[r2SCAN ΔSCF] rhombohedral lanthanum aluminum oxide, Hf–Sr complex (Hf_Al–Sr_La), charge 0, atom: Sr with 12 O at 2.54 to 3.00 Å and 2 Al at 3.18 to 3.24 Å, part of the defect (remark: such values missed their lab check, which had only other elements): core-level Sr 3d binding-energy shift (relative to Sr on La's site at charge -1) = 0.22 eV, initial-state part of the Sr 3d shift (relative to Sr on La's site at charge -1) = 0.22 eV, final-state (screening) part of the Sr 3d shift (relative to Sr on La's site at charge -1) = 0.00 eV
[PBEsol ΔSCF on r2SCAN geometries] baddeleyite (zirconium oxide), Sr–vacancy complex (Sr_Zr–V_O), charge 0, on the O site with 3 Zr at 2.05 to 2.16 Å, atom: Sr with 7 O at 2.28 to 3.07 Å, part of the defect (remark: such values missed their lab check, which had only other elements): core-level Sr 3d binding-energy shift (relative to Sr on Zr's site at charge -2) = 1.32 eV